Calculations on FeW3 in Fm-3m with LDA yield a calculated band gap E_g of 0.0 eV. Experimentally, unstrained AlPO4 (phase not stated) has an optical gap of 8.1 eV. Calculations on beta-berlinite (aluminium orthophosphate) ((0001) plane strained biaxially by +1%) with r2SCAN+rVV10 yield a calculated band gap E_g of 6.1 eV. With r²SCAN, we obtain for tetragonal LaPdAs in I4_1md, tetragonal an incompressibility of 100 GPa. Calculations on cubic Ba2UNiO6 in Fm-3m, cubic with HSE yield a calculated band gap E_g of 3.4 eV. With MS2, we obtain for trigonal BiGaWO6 in P312, trigonal a calculated lowest direct band-gap energy E_dir of 1.794 eV. With HSE, we obtain for Na4CdAs2 in R-3m (+1.2% biaxial strain in the (0001) plane) a perpendicular strain ε_⊥ along the (0001) normal of -0.399 %. Calculations on hexagonal TaTe2 (tantalum(IV) telluride) in P-6m2, hexagonal with HSE06+D3(BJ) yield an electronic density of states near the Fermi level (within about 0.4 eV) of 0.567 states/eV per atom. With PBEsol+DMFT, we obtain for tetragonal Ni5LiP in P4/mmm, tetragonal (+4.5% strain along the [110] axis, no transverse cell relaxation) a largest paramagnetic-state d-shell local moment at long times of 0.380 Bohr magnetons, a maximum short-time (τ = 0) d-shell moment of 1.001 Bohr magnetons and a quasiparticle mass renormalisation of 1.787. With MVS, we obtain for Au8Ag in I4/mmm an electronic density of states near the Fermi level (within about 0.2 eV) of 0.253 states/eV per atom. Calculations on Cu4BeZnGe2Se6Te2 in Pm (+0.8% biaxial strain in the (001) plane) with BEEF-vdW yield a cell volume per atom of 24 Å³/atom. With PET-MAD-S 1.6 (machine-learned potential), we obtain for monoclinic ZrTa5B6 in C2/m, monoclinic (+2% biaxial strain parallel to (001), zero out-of-plane strain) an E_strained − E_unstrained of 16.80 meV per atom and a ⟨σ_∥⟩ (tension positive) of 10.34 GPa. Calculations on monoclinic CsScH2P2O8 in P2_1/c, monoclinic (uniaxially strained by +3% along [100]) with GGA-PBEsol yield a static dielectric constant of 9.